Computed values

1. gas-phase reaction Hf(NHtBu)4 → Hf(NHtBu)3 + NHtBu: a collision-limit estimate on r2SCAN-D4//PBE0-D3(BJ) (remark: not checked against measurements) log10(k∞,max/s⁻¹) at 200 °C -22.2, log10(k∞,max/s⁻¹) at 300 °C -14.7, log10(k∞,max/s⁻¹) at 400 °C -9.4
2. the gas-phase reaction Hf(SiMe3)4 → Hf(SiMe3)3 + SiMe3: a collision-limit estimate on ωB97M(2)//PBE0-D3(BJ) (remark: not checked against measurements) log10(k∞,max/s⁻¹) at 200 °C -9.3, log10(k∞,max/s⁻¹) at 300 °C -4.1, log10(k∞,max/s⁻¹) at 400 °C -0.5
3. gas-phase reaction GaH2(OMe) → GaH2 + OMe: a collision-limit estimate on PBE0-D3(BJ) (remark: not checked against measurements) log10(k∞,max/s⁻¹) at 200 °C -22.9, log10(k∞,max/s⁻¹) at 300 °C -15.8, log10(k∞,max/s⁻¹) at 400 °C -10.8
4. gas-phase reaction TaCl(NH2)4 → Ta(NH2)4 + Cl: a collision-limit estimate on ωB97M(2)//PBE0-D3(BJ) (remark: not checked against measurements) log10(k∞,max/s⁻¹) at 200 °C -31.0, log10(k∞,max/s⁻¹) at 300 °C -22.6, log10(k∞,max/s⁻¹) at 400 °C -16.7
5. gas-phase reaction HfCl3(NHtBu) → HfCl3 + NHtBu: a collision-limit estimate on r2SCAN-D4//PBE0-D3(BJ) (remark: not checked against measurements) log10(k∞,max/s⁻¹) at 200 °C -26.0, log10(k∞,max/s⁻¹) at 300 °C -18.0, log10(k∞,max/s⁻¹) at 400 °C -12.4
6. gas-phase reaction [Mg(NEt2)2]2 → 2 Mg(NEt2)2: a collision-limit estimate on PBE0-D3(BJ) (remark: not checked against measurements) log10(k∞,max/s⁻¹) at 200 °C -4.1, log10(k∞,max/s⁻¹) at 300 °C 0.3, log10(k∞,max/s⁻¹) at 400 °C 3.3
7. gas-phase reaction GaMe3(NCMe) → GaMe3 + MeCN, NCMe: acetonitrile: a collision-limit estimate on ωB97M(2)//PBE0-D3(BJ) (remark: not checked against measurements) log10(k∞,max/s⁻¹) at 200 °C 12.5
8. gas-phase reaction MoO → Mo + O: a collision-limit estimate on CCSD(T)//PBE0-D3(BJ) (remark: not checked against measurements) log10(k∞,max/s⁻¹) at 200 °C -41.1, log10(k∞,max/s⁻¹) at 300 °C -31.3, log10(k∞,max/s⁻¹) at 400 °C -24.4
9. gas-phase reaction Zn(triaz)2 → Zn(triaz) + triaz, triaz: 1,3-diisopropyltriazenido: a collision-limit estimate on r2SCAN-D4//PBE0-D3(BJ) (remark: not checked against measurements) log10(k∞,max/s⁻¹) at 200 °C -14.9, log10(k∞,max/s⁻¹) at 300 °C -8.5, log10(k∞,max/s⁻¹) at 400 °C -4.0
10. gas-phase reaction SbMe2(tBu) → SbMe2 + tBu: a collision-limit estimate on ωB97M-V//PBE0-D3(BJ) (remark: not checked against measurements) log10(k∞,max/s⁻¹) at 200 °C -3.4, log10(k∞,max/s⁻¹) at 300 °C 0.7, log10(k∞,max/s⁻¹) at 400 °C 3.5
11. gas-phase reaction Ga(tBu)Cl2 → GaCl2 + tBu: a collision-limit estimate on PBE0-D3(BJ) (remark: not checked against measurements) log10(k∞,max/s⁻¹) at 200 °C -8.5, log10(k∞,max/s⁻¹) at 300 °C -3.6, log10(k∞,max/s⁻¹) at 400 °C -0.2
12. the gas-phase reaction Zr(NMe2)3(OH) → Zr(NMe2)3 + OH: a collision-limit estimate on r2SCAN-D4//PBE0-D3(BJ) (remark: not checked against measurements) log10(k∞,max/s⁻¹) at 200 °C -40.2, log10(k∞,max/s⁻¹) at 300 °C -30.4, log10(k∞,max/s⁻¹) at 400 °C -23.4